{"formula": "Ag2Ga", "sg": "P2/m", "xc": "GGA-PBEsol", "lattice parameter a [angstrom]": 4.088, "b-axis length [angstrom]": 3.965, "c [angstrom]": 6.406, "volumetric mass density [g/cm³]": 9.643, "nearest-neighbor distance averaged over all atoms [angstrom]": 2.825, "average distance between Ga and its 12 nearest neighbours [angstrom]": 2.850}